Relaxed structures from a DFT study of P on Sb's site at the Sb core of the 90° Shockley partial in GaSb (F-43m)

They can include metastable forms and reference structures, such as a clean host or a free molecule. Learned potentials proposed many of the starting structures, and made any amorphous part.

The defect in the dipole's cell (Ga288PSb287), relaxed in r2SCAN:
576
Lattice="21.2393 -21.3152 0.0118 23.7565 21.3152 -0.032 0 0 17.3492" pbc="T T T"
Sb 22.119 -18.208 0.015
Ga 24.596 -17.31 0.012
Sb 24.489 -14.653 0.009
Sb 16.97 -14.647 0.013
Ga 19.481 -13.755 0.014
Ga 26.956 -13.72 0.002
Sb 11.882 -11.098 0.021
Sb 19.443 -11.091 0.01
Sb 26.922 -11.079 0
Ga 21.954 -10.207 0.006
Sb 29.426 -7.568 -0.005
Sb 21.985 -7.546 0.006
Ga 24.494 -6.656 0.001
Ga 31.914 -6.709 0.022
Ga 9.303 -6.621 0.018
Ga 16.985 -6.645 0
Sb 32.016 -4.065 0.044
Sb 39.148 -4.107 0.022
Sb 9.211 -3.956 0.019
Sb 24.616 -3.995 0
Ga 4.141 -3.102 0.019
Ga 19.661 -3.105 0
Ga 27.127 -3.097 -0.009
Sb 20.014 -0.457 0.002
Ga 1.224 0.448 0.036
Sb 38.345 3.037 0.02
Sb 22.853 3.105 -0.003
Sb 15.516 3.235 -0.002
Ga 25.377 4.011 -0.004
Ga 40.839 4.006 -0.005
Ga 17.993 4.061 0
Sb 33.097 6.603 0.022
Sb 18.062 6.694 0.005
Sb 25.498 6.668 -0.002
Ga 28.02 7.548 0.001
Ga 35.628 7.521 -0.005
Ga 20.548 7.566 -0.003
Sb 20.572 10.212 0.002
Sb 28.061 10.211 -0.002
Ga 15.594 11.083 0.045
Ga 23.058 11.108 -0.008
Ga 30.579 11.097 0.012
Sb 23.019 13.763 -0.008
Sb 30.554 13.767 -0.004
Ga 18.045 14.574 -0.017
Ga 25.51 14.656 -0.01
Sb 25.4 17.313 -0.017
Ga 20.356 18.178 0.013
Sb 3.768 -0.447 0.101
Ga 8.6 0.43 0.079
Ga 33.07 3.91 0.068
Sb 15.562 13.73 0.097
Ga 14.95 0.675 0.34
Ga 34.547 -3.352 0.352
Sb 34.982 -0.728 0.724
Ga 12.66 0.662 1.338
Sb 37.593 -0.71 1.943
Sb 13.229 -3.86 2.003
Sb 11.878 3.154 2.022
Sb 30.649 -11.072 2.143
Ga 13.175 -6.549 2.095
Ga 15.861 -3.045 2.142
Sb 31.107 -0.499 2.114
Ga 26.288 0.46 2.095
Ga 42.509 0.47 2.144
Ga 7.036 4.062 2.121
Ga 14.287 4.148 2.132
Ga 9.428 7.61 2.095
Ga 24.112 18.194 2.15
Sb 18.388 -18.195 2.182
Ga 20.878 -17.294 2.184
Sb 20.752 -14.642 2.178
Sb 28.2 -14.611 2.152
Ga 15.657 -13.797 2.181
Ga 23.245 -13.756 2.174
Sb 15.652 -11.108 2.172
Sb 23.201 -11.101 2.171
Ga 10.623 -10.164 2.194
Ga 18.177 -10.208 2.181
Ga 25.691 -10.204 2.171
Ga 33.154 -10.247 2.158
Sb 25.715 -7.553 2.169
Sb 33.157 -7.609 2.164
Sb 10.635 -7.466 2.181
Sb 18.214 -7.534 2.187
Ga 20.743 -6.657 2.178
Ga 28.209 -6.675 2.159
Sb 5.451 -3.968 2.196
Sb 20.871 -3.993 2.184
Sb 28.304 -4.019 2.161
Ga 37.805 -3.362 2.191
Ga 30.796 -3.159 2.178
Ga 23.4 -3.093 2.168
Ga 7.96 -3.021 2.232
Sb 16.415 -0.429 2.243
Sb 23.736 -0.443 2.151
Ga 18.906 0.45 2.202
Sb 4.6 3.105 2.17
Sb 19.146 3.107 2.171
Sb 26.636 3.107 2.152
Ga 36.93 3.858 2.17
Ga 21.643 4.002 2.169
Ga 29.205 3.968 2.16
Sb 29.294 6.642 2.162
Sb 36.884 6.567 2.158
Sb 21.761 6.657 2.166
Sb 14.351 6.758 2.167
Ga 31.84 7.504 2.205
Ga 16.842 7.568 2.174
Ga 24.259 7.562 2.166
Sb 16.85 10.202 2.188
Sb 24.301 10.222 2.165
Sb 31.868 10.199 2.179
Ga 19.328 11.09 2.171
Ga 26.807 11.116 2.165
Sb 19.283 13.734 2.17
Sb 26.784 13.778 2.162
Ga 21.757 14.631 2.162
Ga 29.293 14.682 2.168
Sb 21.644 17.283 2.153
Sb 23.77 20.852 2.161
Ga 35.587 -6.584 2.273
P 35.564 -4.178 2.348
Ga 5.082 0.46 2.251
Sb 34.285 3.008 2.286
Sb 7.673 -0.358 2.415
Ga 33.553 0.444 2.609
Sb 12.67 -0.379 3.871
Ga 12.081 -2.974 4.227
Sb 41.218 -0.465 4.245
Ga 29.888 0.442 4.241
Ga 38.645 0.441 4.201
Ga 10.673 4.109 4.22
Sb 10.656 6.739 4.248
Sb 16.969 -14.655 4.344
Sb 24.483 -14.656 4.343
Ga 19.481 -13.763 4.345
Ga 26.961 -13.767 4.335
Sb 19.448 -11.102 4.342
Sb 26.91 -11.122 4.333
Ga 29.392 -10.253 4.316
Ga 14.394 -10.16 4.331
Ga 21.957 -10.216 4.34
Sb 21.991 -7.556 4.339
Sb 29.382 -7.622 4.326
Sb 14.412 -7.465 4.304
Ga 31.88 -6.855 4.323
Ga 24.493 -6.657 4.335
Sb 31.93 -4.241 4.289
Sb 39.164 -4.087 4.342
Sb 24.617 -4.001 4.332
Ga 19.626 -3.083 4.349
Ga 27.123 -3.109 4.328
Sb 27.397 -0.455 4.305
Ga 1.246 0.458 4.33
Sb 15.435 3.101 4.276
Sb 22.868 3.106 4.333
Sb 38.314 3.086 4.319
Sb 8.206 3.229 4.323
Ga 17.92 3.989 4.334
Ga 25.394 4.007 4.324
Ga 40.838 4 4.308
Sb 18.031 6.645 4.34
Sb 25.514 6.671 4.328
Ga 20.522 7.533 4.333
Ga 35.628 7.505 4.338
Ga 13.128 7.604 4.332
Ga 28.037 7.562 4.327
Sb 13.117 10.229 4.339
Sb 20.557 10.185 4.333
Sb 28.087 10.235 4.328
Ga 15.601 11.079 4.341
Ga 23.043 11.092 4.335
Ga 30.61 11.143 4.338
Sb 23.007 13.747 4.331
Sb 30.619 13.833 4.329
Ga 25.497 14.641 4.327
Sb 25.377 17.296 4.32
Ga 20.363 18.196 4.289
Sb 22.129 -18.204 4.351
Ga 24.605 -17.305 4.351
Sb 11.882 -11.109 4.356
Ga 16.96 -6.607 4.354
Ga 9.388 -6.499 4.359
Sb 17.05 -3.934 4.363
Sb 9.412 -3.789 4.36
Ga 34.394 -3.389 4.352
Ga 4.108 -3.117 4.352
Sb 3.754 -0.457 4.352
Sb 19.993 -0.436 4.422
Ga 15.155 0.429 4.391
Ga 22.544 0.455 4.358
Sb 30.434 3.061 4.355
Sb 33.091 6.591 4.405
Sb 15.578 13.718 4.37
Ga 18.049 14.588 4.354
Ga 33.053 3.895 4.461
Ga 8.789 0.661 4.689
Sb 33.86 -0.762 5.004
Ga 11.072 0.651 5.693
Sb 31.205 -0.68 6.237
Sb 37.682 -0.513 6.443
Ga 42.486 0.454 6.421
Sb 11.818 3.142 6.369
Ga 9.428 7.574 6.439
Sb 18.358 -18.206 6.514
Ga 20.857 -17.309 6.517
Sb 20.74 -14.652 6.518
Sb 28.189 -14.614 6.52
Ga 23.237 -13.768 6.514
Ga 15.702 -13.747 6.512
Sb 15.674 -11.075 6.495
Sb 23.193 -11.111 6.511
Sb 30.631 -11.104 6.484
Ga 10.623 -10.169 6.524
Ga 18.197 -10.198 6.509
Ga 25.684 -10.219 6.5
Ga 33.116 -10.247 6.52
Sb 25.703 -7.569 6.504
Sb 33.112 -7.622 6.524
Sb 10.634 -7.472 6.524
Sb 18.232 -7.535 6.504
Ga 20.757 -6.656 6.506
Ga 28.198 -6.71 6.498
Ga 13.17 -6.553 6.494
Sb 28.294 -4.068 6.487
Sb 5.424 -4.004 6.51
Sb 20.885 -3.998 6.503
Sb 13.218 -3.861 6.484
Ga 30.796 -3.277 6.451
Ga 37.969 -3.179 6.516
Ga 23.413 -3.1 6.503
Ga 7.92 -3.05 6.508
Sb 23.759 -0.452 6.515
Ga 26.267 0.478 6.492
Sb 4.595 3.113 6.511
Sb 19.123 3.096 6.506
Sb 26.618 3.121 6.503
Ga 14.303 4.007 6.46
Ga 21.634 3.989 6.498
Ga 29.169 4.004 6.495
Ga 37.034 3.976 6.526
Ga 7.042 4.066 6.52
Sb 21.754 6.649 6.501
Sb 36.949 6.647 6.503
Sb 14.328 6.658 6.48
Sb 29.28 6.668 6.505
Ga 16.807 7.549 6.499
Ga 24.257 7.546 6.497
Ga 31.818 7.542 6.542
Sb 16.827 10.197 6.512
Sb 24.298 10.206 6.5
Sb 31.859 10.224 6.516
Ga 19.32 11.057 6.502
Ga 26.803 11.096 6.498
Sb 19.295 13.7 6.503
Sb 26.772 13.758 6.494
Ga 21.755 14.644 6.495
Ga 29.278 14.652 6.492
Sb 21.621 17.301 6.472
Ga 24.1 18.203 6.479
Sb 23.793 20.867 6.463
Ga 35.6 -6.798 6.577
Sb 35.569 -4.17 6.587
Ga 15.814 -3.005 6.556
Sb 7.334 -0.434 6.612
Ga 4.853 0.451 6.559
Ga 18.678 0.454 6.582
Sb 34.514 3.039 6.623
Sb 16.075 -0.345 6.738
Ga 35.242 0.463 6.909
Sb 11.07 -0.411 8.203
Ga 30.162 0.44 8.525
Sb 14.447 -7.516 8.64
Ga 11.709 -3.004 8.553
Sb 27.569 -0.459 8.587
Sb 41.386 -0.469 8.631
Ga 38.906 0.436 8.564
Sb 30.477 3.085 8.631
Ga 10.685 4.086 8.557
Sb 10.646 6.713 8.606
Ga 13.13 7.556 8.646
Sb 22.117 -18.209 8.688
Ga 24.593 -17.311 8.686
Sb 24.488 -14.654 8.683
Sb 16.975 -14.638 8.686
Ga 19.485 -13.75 8.689
Ga 26.954 -13.721 8.676
Sb 11.883 -11.099 8.696
Sb 19.447 -11.087 8.684
Sb 26.92 -11.079 8.673
Ga 14.407 -10.194 8.669
Ga 21.957 -10.205 8.68
Ga 29.412 -10.212 8.653
Sb 29.429 -7.567 8.668
Sb 21.99 -7.544 8.681
Ga 24.499 -6.655 8.675
Ga 31.921 -6.709 8.688
Ga 9.302 -6.622 8.693
Ga 16.986 -6.645 8.676
Sb 31.971 -4.059 8.686
Sb 39.203 -4.106 8.663
Sb 9.209 -3.957 8.695
Sb 17.11 -3.983 8.67
Sb 24.632 -3.995 8.67
Ga 4.134 -3.104 8.69
Ga 19.663 -3.105 8.677
Ga 27.149 -3.102 8.654
Sb 20.014 -0.456 8.677
Ga 1.223 0.447 8.71
Ga 22.528 0.458 8.658
Sb 8.268 3.106 8.658
Sb 22.853 3.105 8.672
Sb 38.349 3.061 8.682
Sb 15.515 3.237 8.672
Ga 33.078 3.9 8.737
Ga 25.378 4.011 8.671
Ga 40.846 4.017 8.666
Ga 17.99 4.067 8.67
Sb 33.1 6.596 8.696
Sb 18.058 6.703 8.67
Sb 25.498 6.668 8.673
Ga 28.02 7.547 8.677
Ga 35.629 7.52 8.67
Ga 20.546 7.566 8.671
Sb 13.122 10.183 8.655
Sb 20.569 10.211 8.675
Sb 28.061 10.211 8.675
Ga 15.604 11.051 8.697
Ga 23.055 11.11 8.666
Ga 30.579 11.095 8.689
Sb 15.579 13.687 8.741
Sb 23.017 13.766 8.664
Sb 30.553 13.766 8.672
Ga 18.051 14.57 8.663
Ga 25.509 14.657 8.663
Sb 25.391 17.314 8.65
Ga 20.396 18.181 8.66
Ga 34.466 -3.261 8.827
Sb 3.765 -0.448 8.774
Ga 8.597 0.428 8.753
Ga 14.949 0.676 9.014
Sb 34.984 -0.685 9.348
Ga 12.659 0.662 10.013
Sb 37.616 -0.658 10.595
Sb 13.229 -3.86 10.678
Sb 11.877 3.153 10.696
Sb 28.188 -14.625 10.827
Ga 23.246 -13.756 10.849
Sb 15.654 -11.107 10.847
Sb 23.202 -11.101 10.845
Sb 30.626 -11.101 10.818
Ga 33.125 -10.29 10.833
Ga 25.692 -10.204 10.846
Sb 33.113 -7.665 10.839
Sb 25.719 -7.552 10.843
Ga 28.214 -6.675 10.835
Ga 13.175 -6.55 10.77
Sb 28.314 -4.018 10.836
Ga 37.996 -3.272 10.848
Ga 23.414 -3.095 10.84
Ga 15.86 -3.044 10.816
Sb 31.109 -0.499 10.791
Sb 23.739 -0.444 10.822
Ga 26.292 0.457 10.761
Ga 42.51 0.471 10.82
Sb 4.592 3.099 10.845
Sb 19.142 3.114 10.845
Sb 26.639 3.104 10.825
Ga 36.936 3.857 10.846
Ga 21.642 4.003 10.843
Ga 29.21 3.962 10.831
Ga 7.029 4.052 10.795
Ga 14.286 4.148 10.807
Sb 29.297 6.638 10.835
Sb 36.886 6.566 10.833
Sb 21.758 6.658 10.841
Sb 14.349 6.758 10.842
Ga 9.415 7.587 10.77
Ga 16.843 7.565 10.848
Ga 24.256 7.564 10.84
Sb 24.298 10.224 10.84
Ga 19.327 11.086 10.846
Ga 26.804 11.117 10.839
Sb 19.288 13.731 10.846
Sb 26.781 13.78 10.836
Ga 21.76 14.635 10.837
Ga 29.29 14.682 10.842
Sb 21.645 17.287 10.828
Ga 24.113 18.192 10.825
Sb 23.771 20.851 10.837
Sb 18.386 -18.194 10.856
Ga 20.877 -17.295 10.859
Sb 20.752 -14.642 10.853
Ga 15.659 -13.796 10.856
Ga 10.624 -10.166 10.87
Ga 18.179 -10.207 10.856
Sb 10.635 -7.467 10.856
Sb 18.216 -7.533 10.861
Ga 20.746 -6.656 10.852
Sb 5.442 -3.968 10.871
Sb 20.881 -3.992 10.858
Ga 30.808 -3.156 10.86
Ga 7.954 -3.023 10.906
Sb 16.414 -0.428 10.917
Ga 5.078 0.455 10.926
Ga 18.904 0.456 10.875
Ga 31.843 7.496 10.88
Sb 16.85 10.197 10.861
Sb 31.869 10.194 10.854
Ga 35.584 -6.811 10.95
Sb 35.552 -4.182 11.043
Sb 34.291 3.004 10.965
Sb 7.67 -0.359 11.09
Ga 33.556 0.438 11.275
Sb 12.67 -0.379 12.546
Ga 12.079 -2.974 12.9
Sb 41.22 -0.468 12.921
Ga 29.876 0.444 12.913
Ga 38.646 0.446 12.883
Ga 10.672 4.105 12.895
Sb 10.654 6.734 12.923
Sb 22.126 -18.205 13.027
Ga 24.602 -17.306 13.027
Sb 16.97 -14.654 13.02
Sb 24.48 -14.657 13.018
Ga 19.483 -13.763 13.02
Ga 26.959 -13.769 13.011
Sb 11.883 -11.112 13.031
Sb 19.449 -11.101 13.017
Sb 26.907 -11.124 13.009
Ga 29.388 -10.255 12.993
Ga 14.395 -10.161 13.006
Ga 21.958 -10.216 13.015
Sb 21.993 -7.556 13.013
Sb 29.382 -7.623 13.004
Sb 14.412 -7.466 12.978
Ga 31.882 -6.856 13.01
Ga 24.496 -6.657 13.01
Ga 16.96 -6.607 13.027
Ga 9.387 -6.499 13.033
Sb 31.887 -4.24 13.006
Sb 39.207 -4.076 13.042
Sb 24.628 -4.002 13.01
Sb 17.052 -3.934 13.036
Sb 9.409 -3.789 13.033
Ga 4.101 -3.119 13.031
Ga 19.628 -3.082 13.02
Ga 27.137 -3.11 13.01
Sb 3.751 -0.459 13.029
Sb 27.389 -0.455 12.977
Ga 1.243 0.456 13.007
Ga 22.546 0.455 13.029
Sb 15.435 3.103 12.951
Sb 22.868 3.106 13.006
Sb 30.436 3.059 13.031
Sb 38.317 3.09 13.001
Sb 8.205 3.226 12.998
Ga 17.918 3.993 13.011
Ga 25.394 4.006 12.996
Ga 40.841 4.001 12.986
Sb 18.028 6.65 13.02
Sb 25.513 6.671 13
Ga 20.52 7.533 13.009
Ga 35.63 7.5 13.015
Ga 13.126 7.6 13.009
Ga 28.037 7.561 12.998
Sb 13.116 10.222 13.015
Sb 20.555 10.185 13.01
Sb 28.086 10.234 13
Ga 15.615 11.035 13.041
Ga 23.04 11.094 13.011
Ga 30.61 11.143 13.01
Sb 23.005 13.75 13.008
Sb 30.618 13.832 13.003
Ga 18.05 14.593 13.023
Ga 25.495 14.642 13.003
Sb 25.369 17.297 13.003
Ga 20.399 18.196 12.994
Sb 19.994 -0.434 13.094
Ga 15.155 0.43 13.066
Ga 33.06 3.883 13.146
Sb 33.094 6.582 13.083
Sb 15.599 13.661 13.08
Ga 34.293 -3.298 13.239
Ga 8.788 0.659 13.364
Sb 33.806 -0.701 13.734
Ga 11.071 0.65 14.368
Sb 31.159 -0.669 14.934
Sb 11.818 3.141 15.045
Sb 37.665 -0.521 15.117
Ga 42.481 0.451 15.099
Ga 14.303 4.007 15.136
Ga 9.428 7.573 15.113
Sb 23.79 20.867 15.142
Sb 18.357 -18.208 15.193
Ga 20.856 -17.31 15.194
Sb 20.739 -14.653 15.193
Sb 28.188 -14.614 15.195
Ga 23.237 -13.769 15.19
Ga 15.702 -13.749 15.188
Sb 15.674 -11.077 15.171
Sb 23.192 -11.111 15.188
Sb 30.631 -11.105 15.159
Ga 10.623 -10.169 15.198
Ga 18.196 -10.199 15.183
Ga 25.683 -10.219 15.177
Ga 33.116 -10.25 15.194
Sb 25.702 -7.569 15.18
Sb 33.111 -7.625 15.208
Sb 10.634 -7.472 15.198
Sb 18.232 -7.536 15.177
Ga 20.756 -6.657 15.18
Ga 28.196 -6.709 15.175
Ga 13.17 -6.553 15.168
Sb 28.287 -4.066 15.19
Sb 5.424 -4.004 15.185
Sb 20.884 -3.998 15.174
Sb 13.218 -3.861 15.156
Ga 30.788 -3.274 15.173
Ga 37.955 -3.186 15.194
Ga 23.412 -3.1 15.175
Ga 7.92 -3.05 15.182
Ga 15.815 -3.004 15.229
Sb 23.756 -0.451 15.188
Ga 4.854 0.451 15.234
Ga 26.263 0.479 15.166
Sb 4.595 3.113 15.185
Sb 19.123 3.096 15.181
Sb 26.616 3.122 15.176
Ga 21.635 3.988 15.172
Ga 29.167 4.006 15.168
Ga 37.037 3.969 15.213
Ga 7.042 4.066 15.195
Sb 21.755 6.649 15.176
Sb 36.95 6.642 15.182
Sb 14.328 6.657 15.158
Sb 29.279 6.669 15.178
Ga 16.808 7.544 15.191
Ga 24.258 7.546 15.17
Ga 31.817 7.543 15.214
Sb 16.83 10.191 15.221
Sb 24.298 10.206 15.173
Sb 31.859 10.224 15.189
Ga 19.319 11.059 15.18
Ga 26.803 11.095 15.171
Sb 19.293 13.703 15.177
Sb 26.772 13.757 15.168
Ga 21.755 14.644 15.175
Ga 29.278 14.652 15.166
Sb 21.62 17.301 15.183
Ga 24.1 18.203 15.173
Ga 35.599 -6.802 15.256
Sb 7.334 -0.434 15.289
Ga 18.679 0.454 15.256
Sb 34.519 3.033 15.322
Sb 35.56 -4.178 15.374
Sb 16.076 -0.345 15.413
Ga 35.235 0.45 15.635
Sb 11.071 -0.412 16.877
Ga 11.711 -3.004 17.227
Ga 30.139 0.452 17.215
Ga 10.687 4.089 17.233
Ga 14.406 -10.194 17.343
Ga 29.414 -10.211 17.329
Sb 14.446 -7.516 17.314
Sb 17.109 -3.984 17.343
Sb 27.555 -0.455 17.268
Sb 41.377 -0.472 17.31
Ga 38.887 0.4 17.254
Ga 22.529 0.457 17.333
Sb 8.27 3.109 17.333
Sb 30.47 3.094 17.31
Sb 10.649 6.717 17.282
Ga 13.132 7.559 17.323
Sb 13.124 10.188 17.331
